DFT results

Within DFT (r2SCAN), heavily oxygen-doped 3C-SiC (F-43m, doping concentration 1.5×10²¹ cm⁻³, 3.12% Si-site substitution) (periodic array of neutral dopants, at the undoped r2SCAN lattice, site symmetry mm2) (remark: not checked against measurements) is found to have a mean nearest-neighbor distance of O of 2.006 Å, a shortest nearest-neighbor distance of O of 1.556 Å, a longest nearest-neighbor distance of O of 2.457 Å, a displacement of O from the lattice site of 0.47 Å, a magnetic moment per dopant of 2 μB and a mean nearest-neighbor distance of the replaced atom in the undoped host of 1.887 Å.
4H-SiC:O (P63mc, 1.56% of Si sites, [O] = 7.6×10²⁰ cm⁻³) (periodic array of neutral dopants, site beside 4 C (hexagonal), at the undoped r2SCAN lattice, site symmetry m) was studied in DFT (r2SCAN) (remark: not checked against measurements; another form is close in energy, and other methods may prefer it), where its mean nearest-neighbor distance of O equals 2.005 Å, its shortest nearest-neighbor distance of O equals 1.550 Å, its longest nearest-neighbor distance of O equals 2.459 Å, its displacement of O from the lattice site equals 0.47 Å, its magnetic moment per dopant equals 2 μB and its mean nearest-neighbor distance of the replaced atom in the undoped host equals 1.888 Å.